DFT results

formula & space group & functional & ρ$_{calc}$ [g/cm3] & energy above the convex hull of competing phases [meV atom⁻¹] & cohesive energy per atom [eV/atom] & total density of states (TDOS) at E$_{F}$ [per eV per atom] \\
\hline
MnCoB & Fmmm & r²SCAN & 7.58 & 152 & 4.94 & 0.35 \\